Calculated properties

the reaction Ir(C2H5)(CO)3* → Ir(C2H4)(CO)3* + H* on Al/Ir-terminated IrAl(110) was studied in RPBE//rev-vdW-DF2, where its energy barrier for the surface reaction from the adsorbed initial state equals 1.08 eV.

The etch step *RuO3 + *F → RuO3F(g) (the Ru is an adatom, and takes F from the terrace) on Ru(0001) with 1.0×10¹⁴ cm⁻² F adsorbed on the terrace (1.01 nm² surface cell) was studied in r2SCAN+rVV10 (remark: other bonds change too), where its ΔZPE of the barrier equals -0.02 eV.

Within r2SCAN+rVV10, the reaction 1/2 Br2(g) → Br(surface) on clean Al(110) surface after uptake of 2.2 Br atoms/nm² (0.90 nm² surface cell) (remark: this method missed its lab check) is found to have an average reaction energy from zero to this coverage of -2.19 eV and a coverage-averaged reaction energy, 1.1 nm⁻² → this coverage of -2.18 eV.

An H atom (neighbours Ga at 1.67 Å (which has 4 O), In at 2.00 Å (5 O); nearest O at 2.46 and 2.53 Å) at an O vacancy holding one H (charge 0; as H on metal; the missing O was bonded to 3 In and 1 Ga; nearest metals Ga at 1.9 Å, In at 2.3 Å, In at 2.5 Å, In at 2.8 Å and In at 2.9 Å) in low-density amorphous InGaZnO4 (5.53 g/cm³) was studied in r²SCAN (remark: a learned potential made the glass; this form is never the stable one in HSE06), where its N_s↑ − N_s↓ in the atom's PAW sphere equals 0.006 electrons.

One impact of a neutral 15 eV He atom on bare W(100) (incident along the normal, on a line that passes 0.93 Å from W at the top and 1.44 Å from W 1.5 Å below the top, slab at 0 K, depths below the host's highest atom, negative above it) was studied in r2SCAN molecular dynamics (remark: one trajectory, not a mean), where its change in potential energy ΔU at t = 101.9 fs equals 1.23 eV.

Within scalar-relativistic Hartree-Fock, an isolated pair of neutral Cl and Ge atoms (lowest electronic state found, spin-unrestricted) (remark: unlike r2SCAN's) is found to have a difference between the numbers of majority- and minority-spin electrons at 0.45 Å of 3.

Within B2GP-PLYP-D3(BJ)//ωB97X-D3(BJ), the InCl2⁻ + SiCl3⁺ ion-pair channel of gas-phase In(SiCl3)Cl2 under electron impact (remark: not checked against measurements) is found to have a thermochemical reaction threshold ΔE(0 K) of 7.04 eV.

Within r²SCAN, wz-Zn0.67Mg0.33O with Sn and compensating vacancies on 2.08% and 2.08% of the cation lattice sites, respectively (zero pressure, one Zn30Mg16SnO48 SQS) (remark: not checked against measurements) is found to have an a lattice parameter of 3.269 angstrom and a cell length c of 5.127 angstrom.

A freestanding (111) thin film (t = 1.78 nm) of Ir (Fm-3m, no. 225) (slab of 8 atomic layers, ordered F adlayer (7.8 atoms/nm²) on the top surface, 300 K, transport along [1-21]) was studied in r²SCAN (remark: not checked against measurements), where its ballistic conductance divided by width (G_b/W) equals 33.9 G₀/nm, its area-normalized ballistic conductance equals 1.47 ×10¹⁵ S/m², its ratio of ballistic conductance per cross-sectional area to that of the bulk equals 0.742, its conductivity relative to bulk at the same constant relaxation time equals 0.578 and its G_bal/G_bal,clean along the same crystal direction equals 0.877.

Within optB88-vdW//r2SCAN+rVV10, MoCl5 adsorbed on a full inhibitor layer of butanethiol (bound by BuSH → C4H9S* + ½ H2; 5.9 per nm²), less one molecule per cell, on bare Mo(110) (1.54 nm² cell) (remark: not checked against measurements; it binds more strongly between the inhibitors; the adsorbed precursor is ionized, so this holds only at about one per cell) is found to have an energy change on adsorption of the intact molecule (negative if bound) of -1.92 eV.

the gas-phase reaction CH3C(CH2)NC(CH3)NCCH2 → CH3C(CH2)NCCH2 + CH2CNH was studied in ωB97M-V//PBE0-D3(BJ) (remark: this method missed its lab check on main-group barriers), where its single-step activation enthalpy at 298 K equals 234.6 kJ mol⁻¹.

A vacancy of Hf next to a vacancy of O in HfSiO4 (I41/amd) (charge -3, spin 1/2, about Cs symmetry, nucleus: O with 1 Si at 1.63 Å and 2 Hf at 2.19 to 2.28 Å, 1.63 Å from the atom with the most spin) was studied in r2SCAN on HSE06 geometries, where its spin-up minus spin-down electron count in the atom's Voronoi cell equals 0.094 electrons.

Within GGA-PBEsol, Al-terminated theta-CuAl2(110) joined to Al2-terminated theta-CuAl2(110) through 8.2 × 10¹⁴ atoms cm⁻² of nitrogen (stacking from bottom to top, close-packed rows parallel) (remark: the same calculation in r2SCAN missed its lab check; an idealized interface; the parted faces rebuild; a lower structure may exist) is found to have a work of separation at the weakest cut of 1.87 J/m2.

the pre-reactive complex for the protonolysis reaction Al(CH3)3 + H2O2 → Al(CH3)2(OOH) + CH4 in the gas phase (calculated as a singlet) was studied in PBE0-D3(BJ)//ωB97X-D3(BJ) (remark: not checked against measurements), where its enthalpy relative to the separated reactants at 298 K equals -63.0 kJ mol⁻¹.

An O atom (neighbours Ga at 1.85 Å (which has 4 O), Ga at 1.88 Å (4 O), Ga at 1.92 Å (4 O); 2.38 Å from the defect) at an O vacancy (charge +2; the missing O was bonded to 3 Ga; nearest metals Ga at 2.4 Å, Ga at 2.4 Å, Ga at 3.0 Å, Ga at 3.2 Å and Ga at 3.5 Å) in Ga2O3 (amorphous) was studied in r²SCAN (remark: such values missed their lab check; a learned potential made the glass; includes a lasting rearrangement of the glass), where its ¹⁷O C_Q equals 4.99 MHz and its electric field gradient asymmetry parameter equals 0.59.

Within one-shot HSE06 on r2SCAN+rVV10 orbitals and geometries, the 3-cation-layer free-standing (10-10) slab of hexagonal wurtzite ZnO (P63mc) (without adsorbed species) (remark: not checked against measurements; the k-mesh can miss a band edge) is found to have a mean ionization potential (IP) of the top and bottom surfaces of 7.00 eV, a depth of the conduction band minimum below the vacuum level, averaged over both faces of 4.32 eV and a calculated E_g (counting any surface states) of 2.7 eV.